Computed values

Task: estimate the rev-vdW-DF2//r²SCAN+rVV10 result for the etch step (*O)3SiH + H2O(g) → (*O)2SiH(OH) + *OH (H2O breaking the Si-O back bond) on α-cristobalite SiO2(101) with 4.9 Si-H per nm² (1.63 nm² cell) (remark: not checked against measurements).
Answer: pre-reaction adsorption energy (negative = favorable) -0.22 eV, E(product) − E(separated reactants) 0.55 eV and product energy relative to the separated reactants at the best site found -0.02 eV